{"compound": "amorphous Al2O3 between Mo(110) electrodes with 6.2 more O per nm²", "system": "O atom (bonded to 1 Al at 1.77 Å and 3 Mo at 2.08 to 2.22 Å; 3.2 Å from the defect's centre; 1.3 Å outside the electrode's outer plane) at C on O's site (0.9 Å outside the electrode's outer plane) in a stack", "method": "PBEsol ΔSCF on r²SCAN geometries", "remark": "atoms' shifts narrowly missed their lab check; one small model of the interface; the stack has a lower, rebuilt form; includes a wider rearrangement of the stack; atoms move off their sites; the oxide's binding energies are probably too high", "core-level O 1s binding energy (from the Fermi level, calibrated to one measured line) [eV]": 531.42}
{"compound": "InP", "space_group": "P63mc", "system": "wurtzite structure, in tension along [10-10], other stresses relaxed", "method": "r2SCAN", "transverse strain (perpendicular to the load and to [-12-10], at 15% tensile strain) [%]": -3.0, "transverse strain (perpendicular to the load and to [-12-10], at 17.5% tensile strain) [%]": -3.6, "transverse strain (perpendicular to the load and to [-12-10], at 18.4% tensile strain) [%]": -3.7, "transverse strain (perpendicular to the load and to [-12-10], at 20% tensile strain) [%]": -4.0, "transverse strain (perpendicular to the load and to [-12-10], at 22.5% tensile strain) [%]": -4.1}
{"compound": "Mo(110)/double-layer graphene coincidence interface containing O", "system": "1.12 nm² per solute atom, 16:22 coincidence of surface unit cells, 6.2° in-plane rotation, strain in graphene of -0.1% and -2.6%", "method": "r²SCAN+rVV10", "remark": "not checked against measurements; an idealized interface, with no sites tried inside the graphene", "segregation energy from an interstitial site in bulk Mo (negative if bound) (most stable site) [eV]": -3.14}
{"compound": "VN", "space_group": "P-6m2", "system": "Fe impurity, element-rich limits at μi = μi(pure element) or where a vacancy formation energy reaches zero, other compounds neglected", "method": "PBEsol on r²SCAN geometries", "remark": "not checked against measurements", "equilibrium activation energy of diffusion as an interstitial, from its most stable site (V-rich) [eV]": 6.93, "equilibrium activation energy of diffusion as an interstitial, from its most stable site (N-rich) [eV]": 9.69}
{"compound": "Ru at the Ir(111)/TaN(0001) coincidence interface with Ta-terminated WC-type TaN", "system": "one solute atom per 1.02 nm², with TaN strained 2.7% and 2.7% to fit a 16:13 surface-cell match at 13.9° rotation", "method": "PBEsol", "remark": "the same calculation in r2SCAN missed its lab check; an idealized interface, with no sites tried inside the TaN; the conductor would break within itself first", "Rice-Wang change in the work of separation per solute atom (negative if embrittling) (solute on the TaN fracture surface) [eV]": -0.02}
{"compound": "transfer of one hydrogen atom from HCOOH* to the surface, leaving COOH*, on Rh(211) initially covered with 1.7 Cp rings/nm²", "system": "surface cell area 1.78 nm²", "method": "RPBE//rev-vdW-DF2", "remark": "the barrier may be too high, as the path starts above the reactants' lowest state; the layer rearranges into a higher form than its reference, and a lower one may exist; the search may have missed a lower arrangement of the layer; any barrier to entering the layer is left out; the saddle is mainly another motion than the bond's breaking", "energy of the transition state relative to the gas-phase reactant [eV]": 0.56}
{"compound": "ZrSiO4", "space_group": "I41/amd", "system": "missing Si atom, charge 0, spin 1, about C1 symmetry, nucleus: O with 1 O at 1.20 Å and 2 Zr at 2.46 to 2.68 Å, 1.2 Å from the atom with the most spin", "method": "HSE06", "remark": "a lower, rearranged state exists; the state is in doubt", "isotropic ¹⁷O hyperfine coupling a [MHz]": -34.1, "axial ¹⁷O hyperfine coupling b (A∥ = a + 2b) [MHz]": 38.0, "quadrupole coupling eQVzz/h of ¹⁷O [MHz]": -10.1, "field-gradient asymmetry η": 0.23, "net spin on the atom (in its Voronoi cell) [electrons]": 0.818, "net s spin on the atom (in its PAW sphere) [electrons]": 0.012}
{"compound": "amorphous Si3N4 surface with F and NH densities of 4.3 and 4.3 nm⁻², respectively", "system": "Br atom (no bond to the surface; accepting 2 H bonds from N) of reacted HBr (split into Br (with no bond to the surface) and H (on N)), adsorbed at an areal density of 0.86/nm²", "method": "PBEsol ΔSCF on r²SCAN+rVV10 geometries", "remark": "its lab check passed, but had no case like this; one small patch, and a learned potential made the glass; the surface is metastable, as it has a lower form; other products may be lower", "core-level Br 3d5/2 binding energy (from the vacuum level of the adsorbate-free surface, calibrated to one measured line) [eV]": 72.11}
{"compound": "CaF2", "space_group": "Fm-3m", "system": "Ar migration by the interstitial mechanism, path: the lowest for long-range travel, charge 0", "method": "r2SCAN", "remark": "not checked against measurements", "lowest principal value of the saddle's elastic dipole less the ground state's orientation average (positive if it expands the crystal) [eV]": -3.4, "middle principal value of the saddle's elastic dipole less the ground state's orientation average (positive if it expands the crystal) [eV]": 1.8, "highest principal value of the saddle's elastic dipole less the ground state's orientation average (positive if it expands the crystal) [eV]": 7.1}
{"compound": "intermediate of the gas-phase ligand exchange Rh(acac)(cod) + SiH2Cl2 → RhH(cod) + SiHCl2OC(CH3)(CHC(CH3)(O))", "system": "singlet, whose only reacting bonds are the old Rh-O and the new Rh-H, off the path; acac: acetylacetonate, cod: 1,5-cyclooctadiene", "method": "r²SCAN-D4//ωB97X-D3(BJ)", "remark": "not checked against measurements", "enthalpy at 298 K relative to the separated reactants [kJ/mol]": -30.7}
{"compound": "amorphous In-Ga-Zn oxide (In:Ga:Zn = 5:1:3)", "system": "O atom (of a hydroxyl; neighbours Zn at 2.02 Å (which has 4 O), Zn at 2.03 Å (4 O), Zn at 2.08 Å (4 O); H at 0.997 Å; 1.0 Å from the defect) at interstitial H (charge +1; as a hydroxyl; nearest metals Zn at 2.3 Å, Zn at 2.4 Å, Zn at 2.6 Å, In at 2.8 Å and Zn at 3.0 Å)", "method": "HSE06 on r²SCAN geometries", "remark": "such values missed their lab check; a learned potential made the glass", "quadrupole coupling C_Q of ¹⁷O [MHz]": -3.99, "field-gradient asymmetry η": 0.57}
{"compound": "Rh2Si", "space_group": "Pnma", "system": "Co2Si-type structure, axes b < a < c, in shear on (010) along [100], other stresses relaxed", "method": "r2SCAN", "volume change (at 1.4% shear strain) [%]": 0.0, "volume change (at 3.5% shear strain) [%]": 0.1, "volume change (at 7% shear strain) [%]": 0.3, "volume change (at 10.5% shear strain) [%]": 0.7, "volume change (at 12.2% shear strain) [%]": 0.9, "volume change (at 14% shear strain) [%]": 1.1}
{"compound": "H adatom on single-layer 1T-PtS2", "method": "transition-state theory on r²SCAN+rVV10", "remark": "this method missed its lab check on barriers; the prefactor is assumed, and may be tenfold off", "rate per path of hopping in the easiest direction (25 °C) [s⁻¹]": 2.6, "rate per path of hopping in the easiest direction (100 °C) [s⁻¹]": 1000, "rate per path of hopping in the easiest direction (250 °C) [s⁻¹]": 970000, "rate per path of hopping in the easiest direction (400 °C) [s⁻¹]": 4.6e+07}
{"compound": "a shorted capacitor of wurtzite Al0.67Sc0.33N (0001) between Mo(110) electrodes", "system": "8 cation planes thick, ordered alloy with zigzag chains of the rarer cation, bcc Mo strained to fit the film, abrupt single-domain model, with 1 N removed and 1 O added for each outermost cation at its top interface", "method": "TASK on r²SCAN+rVV10 geometries", "remark": "not checked against measurements; such voltages were far off in lab checks, mostly with the wrong sign", "built-in voltage (top electron barrier minus bottom, at zero displacement field) [V]": -0.26}
{"compound": "monoclinic ZrO2 of space group P21/c doped with Y (12.5% of cation sites) and Si (6.25% of cation sites), compensated by vacancies on 3.12% of O sites", "system": "σ = 0, single SQS configuration, Zr26Y4Si2O62", "method": "r²SCAN+rVV10", "remark": "not checked against measurements; the monoclinic phase is strongly distorted", "Hill bulk modulus [GPa]": 143, "Hill shear modulus [GPa]": 67}
{"compound": "clean AlAs(110)", "system": "neutral Sb atom on As's site, 1.36 nm² cell", "method": "rev-vdW-DF2//r²SCAN+rVV10", "remark": "r2SCAN+rVV10 missed its lab check", "segregation energy from the sixth atomic layer to the top atomic layer (negative if favourable) [eV]": -0.45, "segregation energy from the sixth atomic layer to the second atomic layer (negative if favourable) [eV]": -0.07, "segregation energy from the sixth atomic layer to the third atomic layer (negative if favourable) [eV]": -0.09, "segregation energy from the sixth atomic layer to the fourth atomic layer (negative if favourable) [eV]": -0.01}
{"compound": "clean Ge(100) surface with the p(2×2) buckled-dimer reconstruction", "system": "one impact of a neutral 25 eV Ar atom, 0° incidence, line of flight 0.78 Å from Ge located 3.0 Å under the top and 1.28 Å from Ge located 4.4 Å under the top, surface temperature 0 K, depths relative to the host's highest atom, below positive", "method": "r²SCAN molecular dynamics", "remark": "one trajectory, not a mean", "kinetic energy of the slab (at 540.5 fs) [eV]": 3.60}
{"compound": "solid Re(C10H8N)(CO)3 (C10H8N has SMILES C1=C[N-]C(=C2C=CC=C2)C=C1)", "system": "molecular crystal, space group P21/c, 4 formula units per primitive cell", "method": "rev-vdW-DF2", "density [g/cm³]": 2.336, "lattice constant along the unique axis [Å]": 8.283, "lowest optical phonon wavenumber at Γ [cm-1]": 25}
{"compound": "rhombohedral Bi2Te3", "space_group": "R-3m", "system": "Sn on Te's site, on the 6c site with 3 Bi + 2 Te neighbours at a mean 3.36 Å, with the pure elements as reservoirs", "method": "HSE06", "remark": "not checked against measurements", "formation energy with Fermi level in mid gap [eV]": 1.40, "most stable charge with Fermi level in mid gap [e]": 0.00, "formation energy with Fermi level at valence band top (charge 0) [eV]": 1.40, "formation energy with Fermi level at valence band top (charge -1) [eV]": 1.89}
{"compound": "OH-covered β-Ga2O3(010) (terminal hydroxyl density 5.8 nm⁻², bridging hydroxyl density 5.8 nm⁻²)", "system": "F atom (bonded to Ga of the surface; accepting an H bond from O) of reacted HF (split into F (on Ga) and H2O (with OH from the slab, with no bond to the surface)), adsorbed at an areal density of 0.73/nm²", "method": "PBEsol ΔSCF on r²SCAN+rVV10 geometries", "remark": "not checked against measurements; other products may be lower", "core-level F 1s binding-energy shift (relative to F bonded to H in gaseous HF) [eV]": -4.96}
{"compound": "Si4O5N2/Si(001)", "system": "O atom (bonded to 2 Si at 1.59 to 1.66 Å with an angle of 149°; 2.7 Å from the defect's centre; 0.7 Å into the amorphous Si4O5N2 from the interface) at a regular Si-Si bond with added F (charge -1; 1.0 Å into the Si from the interface) in a stack", "method": "PBEsol ΔSCF on HSE06 geometries", "remark": "atoms' shifts narrowly missed their lab check; one small model of the interface; atoms move off their sites; a bond of the stack has broken", "core-level O 1s binding-energy shift (relative to the same atom without the defect) [eV]": -0.84, "initial-state part of the O 1s shift (relative to the same atom without the defect) [eV]": -1.12, "final-state (screening) part of the O 1s shift (relative to the same atom without the defect) [eV]": 0.28}
{"compound": "Ge-centred dangling bond with Si₂Ge back-bonds near the SiO2/Si0.5Ge0.5(001) interface with Si0.5Ge0.5 at its own relaxed lattice constant", "system": "0.5 Å into the Si0.5Ge0.5 from interface 2, total charge 0, reaction: Ge-H + H2O → Ge-OH + H2", "method": "r2SCAN", "remark": "one path at one site in one model; not checked against measurements", "energy of the initial state relative to the neutral passivated site alone and H2O in the gas [eV]": -0.29, "energy of the transition state relative to the neutral passivated site alone and H2O in the gas [eV]": 1.89}
{"compound": "Ru/Si-terminated CsCl-type RuSi(110) precovered with 14.4 Si per nm², with SiH3Cl adsorbed", "system": "surface cell area 0.97 nm²", "method": "r²SCAN+rVV10//rev-vdW-DF2", "remark": "the same calculation in rev-vdW-DF2 missed its lab check on clean surfaces; an adsorbed state may be short-lived; it may split as it lands; it binds differently on the clean surface", "change in adsorption energy from the clean surface (positive if weaker) [eV]": 1.58}
{"compound": "a Si vacancy near the interface of SiO2 on relaxed Si0.75Ge0.25(001)", "system": "7.9 Å into the Si0.75Ge0.25 from interface 1, at a site bonded to 1 Ge + 3 Si", "method": "r2SCAN", "remark": "one site in one model; the same calculation in HSE06 missed its lab check", "effective correlation energy U (charge +1) [eV]": 0.30}